Simulation summary

- gas-phase reaction HfCp2I2 → HfCp2I + I: PBE0-D3(BJ) d_reactant(Hf-I), leaving ligand 2.798 angstrom, summed Wiberg-Mayer bond order to the departing ligand 0.92, relaxed stretching force constant of the bond being broken 117 N/m, q_Bader(leaving ligand) in the reactant -0.59 e, electronic dissociation energy with fragments kept at their geometries in the reactant 379 kJ mol⁻¹